Q: What does DFT-r2SCAN give for CuGe₃Si [#164]?
A: The formation enthalpy is 0.0 eV atom⁻¹.

Q: What does AMSET (on r2SCAN's bands) give for TiSi₃₉C₄₀ [#6] (wavelength: 355, thickness: 2000, diameter: 80, bias: 5, gap: HSE06, bands: semilocal)?
A: The μ_e in the photodiode is 1304.1 cm²/Vs and the mobility μ_p of holes in the photodiode material is 237.0 cm²/Vs.

Task: estimate the DFT-PBEsol result for TaC [P63/mmc].
Answer: formation enthalpy -0.6 eV atom⁻¹
In experiments on TaC (phase not stated), the formation enthalpy is -144.1 kJ/mol (single crystal, 298.15 K, extrapolated to x = 1 from TaC_x data, oxygen bomb calorimetry).

Task: estimate the DFT-r2SCAN result for Ba₂ZrTeO₆ [#160].
Answer: theoretical band-gap energy 2.5 eV

Task: estimate the HISS result for BeGa₂O₄ [#122].
Answer: theoretical HISS band gap 5.87 eV and theoretical HISS minimum direct gap minus fundamental gap 0.00 eV

Task: estimate the HSEsol result for CsCuZnTiSe₄ [#3].
Answer: ε_s 6

Task: estimate the DFT-r2SCAN result for the (101) surface of MoB [Pnma].
Answer: E_surf 3.0 J/m²

Task: estimate the DFT-r2SCAN result for the Y₂Th₂N₃(011̄8) surface [#166].
Answer: E_surf 1.1 J/m²